With RPBE, we obtain for a Si dangling bond with three Si back-bonds in the near-interface region of Si(001) covered by SiO2 (0.7 Å into the Si from interface 2, total charge 0, reaction: Si• + H2 → Si-H + H) (remark: one path at one site in one model; the released atom ends up bonded, not free; an end point may not be fully relaxed; more than one step, with one saddle converged; the same calculation in HSE06 missed its lab check) a forward reaction barrier of 1.34 eV and a reverse reaction barrier of 1.11 eV.
Calculations on a C dangling bond (backed by three Si, a C adatom over a second-layer C) near the interface of SiO2 on the polar faces of 4H-SiC (0.5 Å into the amorphous SiO2 from interface 1, the Si face, (0001), of 4H-SiC against SiO2, total charge 0, reaction: C• + H2 → C-H + H) with r2SCAN+rVV10 (remark: one path at one site in one model; the released atom ends up bonded, not free; the same calculation in HSE06 missed its lab check) yield a forward reaction barrier of 0.56 eV, a reverse reaction barrier of 2.69 eV and a reaction energy of -2.13 eV.
Calculations on a Si dangling bond (backed by two Si and one Ge, a centre of the Pb family) near the interface of SiO2 on Si0.75Ge0.25(001) strained to Si (0.9 Å into the Si0.75Ge0.25 from interface 1, total charge 0, reaction: Si-H + H′2 → Si-H′ + HH′) with RPBE (remark: one path at one site in one model; the same calculation in HSE06 missed its lab check) yield a forward reaction barrier of 2.41 eV, a reverse reaction barrier of 2.27 eV and a reaction energy of 0.13 eV.
Calculations on near-interface oxygen vacancy in a-SiO2/a-InGaZnO4, structural model 2 (3.4 Å into the amorphous InGaZnO4 from interface 2, total charge +2, reaction: H in the O vacancy + H on a nearby anion → the vacancy + H2) with r2SCAN (remark: one path at one site in one model; not checked against measurements) yield a forward reaction barrier of 1.58 eV.